formula & space group & case & expt. & theory & remark & result \\
\hline
RbSeO$_{4}$F & #2 & - & - & PBEsol & - & calculated energy gap 2.96 eV \\
Ca$_{3}$Cu$_{3}$Ga$_{6}$Sn$_{2}$Si & #5 & - & - & PBEsol & - & electronic density of states near the Fermi level (within about 0.4 eV) 0.244 states/eV per atom \\
Nb$_{2}$GaC MAX phase & - & - & - & PBEsol+DMFT & - & largest paramagnetic-state d-shell local moment at long times 0.070 Bohr magnetons; max. instantaneous d moment 1.695 Bohr magnetons; effective mass enhancement 1.082 \\
ordered Y$_{2}$Se$_{0.5}$Te$_{2.5}$ & #12 & - & - & r2SCAN-L & - & electronic density of states near the Fermi level (within about 0.2 eV) 0.147 states/eV per atom \\
Ca2Nb2O7 & C2/m & - & - & r²SCAN & doubtful & harmonic average of the effective mass of holes over crystal directions 1.914 mₑ \\
InGa3Al3As7 & R3m & -2.25% biaxial strain in the (0001) plane & - & HSE06 & - & a-axis lattice constant 3.968 angstrom; c-axis lattice parameter 70.53 angstrom; calculated density 4.815 g/cm³; average nearest-neighbour interatomic distance 2.448 angstrom; minimum first-shell distance around In 2.541 angstrom; longest In–neighbour distance in the first coordination sphere 2.625 angstrom \\
MnAl & #221 & -0.75% uniaxial strain along [111] & unstrained MnAl (τ, P4/mmm): ordered moment = 1.94 μB (for Mn) & HSE06 & - & electronic density of states near the Fermi level (within about 0.2 eV) 0.316 states/eV per atom; spin polarization near E$_{F}$ -34.30 %; maximum site-projected spin moment 3.452 Bohr magnetons \\
HfZrMo$_{4}$O$_{16}$ & #5 & -1% biaxial strain in the (001) plane & - & GW (G0W0@r2SCAN) & - & calculated energy gap 4.57 eV \\
Ag$_{2}$GeS$_{2}$Te & #44 & +4.5% shear strain between [001] and [100] & - & PET-MAD-S 1.6 (machine-learned potential) & - & elastic strain energy 2.739 meV per atom; τ$_{shear}$ 0.705 GPa \\
Sc$_{4}$Sb$_{3}$Se & #65 & - & - & WC & - & electronic density of states near the Fermi level (within about 0.2 eV) 0.330 states/eV per atom \\
AlPb$_{2}$TaO$_{6}$ & #225 & - & - & PBEsol & - & electron effective mass m* 0.26 mₑ \\
Nb$_{2}$Co$_{2}$Al & #71 & - & - & HSE06 & - & electronic density of states near the Fermi level (within about 0.2 eV) 0.627 states/eV per atom; modulus of rigidity (Hill average) 40.90 GPa; modulus of elasticity (Hill average) 115.2 GPa; Poisson's ratio (Hill) 0.408; v$_{L}$ (polycrystal) 5.797 km/s; isotropic aggregate V$_{S}$ 2.288 km/s \\
1:2 ordered perovskite Ba$_{3}$MgTa$_{2}$O$_{9}$ & - & at 9 GPa & - & HISS & - & electron effective mass m* 0.63 mₑ \\
LaFeC$_{2}$ & #9 & - & - & TASK & - & net magnetization 0.35 μB per atom \\
Zr$_{3}$NbCN$_{3}$ & #38 & - & - & PET-OMat-S (machine-learned potential) & - & V/N 12.1 A^3/atom \\
TiCoB$_{2}$ & #14 & - & - & PET-OMat-S (machine-learned potential) & - & modulus of rigidity (Hill average) 144.0 GPa; modulus of elasticity (Hill average) 353.5 GPa; Poisson's ratio (Hill) 0.227; v$_{L}$ (polycrystal) 8.383 km/s; isotropic aggregate V$_{S}$ 4.979 km/s; elastic-constant Debye temperature T$_{D}$ 784.0 K \\
Be2Zn5S7 & R3m & +2% biaxial strain in the (0001) plane & - & PBEsol+D4 & - & calculated energy gap 2.57 eV \\
HfPdMn & #107 & - & - & r2SCAN+rVV10 & not the ground state & net magnetization 1.18 μB per atom \\
NpNi$_{2}$Si$_{2}$ & #139 & - & - & HSE06 & - & net magnetization 0.04 μB per atom \\
Zr$_{6}$MoWN$_{12}$ & #8 & +1.5% uniaxial strain along [010] & - & r²SCAN & - & elastic strain energy 2.751 meV per atom; uniaxial stress (tension positive) 4.933 GPa \\
C$_{5}$H$_{8}$Te$_{3}$ & #15 & - & - & LDA & - & calculated energy gap 1.04 eV \\
Li$_{2}$HgSnS$_{2}$Te$_{2}$ & #5 & - & - & LDA & doubtful: it includes the strain energy of another functional's geometry & formation energy from the elements -0.62 eV per atom \\
Cd$_{3}$Zn$_{3}$S$_{2}$Te$_{4}$ & #6 & - & - & PBE0 & - & calculated energy gap 1.82 eV \\
ordered In$_{0.4}$Ga$_{0.6}$P & #44 & - & - & MACE-MPA-0 (machine-learned potential) & - & min. optical phonon freq. at Γ (imag. as negative) 64.67 cm-1 \\
Y4Ag3In & P4/mmm & - & - & PBEsol & - & formation energy from the elements -0.40 eV per atom \\
CaFeTeO$_{6}$ & #149 & spins up-up-down & - & r²SCAN & doubtful & total energy with respect to the ferromagnetically initialised state 72.24 meV per Fe atom \\
Y$_{5}$CSe$_{4}$ & #87 & - & - & r²SCAN & - & V/N 22.6 A^3/atom \\
CsKSnF$_{6}$ & #149 & - & - & PBEsol+D3(BJ) & doubtful: it relaxed to a cell whose proportions differ from the given one's by over 8% & harmonic average of the effective mass of holes over crystal directions 3.024 mₑ \\
NbIr$_{4}$Al & #216 & - & - & HSE06 & without LO-TO splitting & highest Γ-point phonon frequency 292 cm-1 \\
Ga$_{4}$PAsSb$_{2}$ & #38 & - & - & sX-LDA & - & calculated energy gap 0.34 eV \\
C$_{6}$H$_{9}$N$_{3}$S$_{2}$ & #4 & at 0.5 GPa & - & rVV10 & - & longest C–neighbour distance in the first coordination sphere 1.689 angstrom; volume change -5.874 % \\
Co$_{2}$AgCuAl$_{6}$ & #156 & - & - & rMS-RPBEl & doubtful: it includes the strain energy of another functional's geometry & formation energy from the elements -0.30 eV per atom \\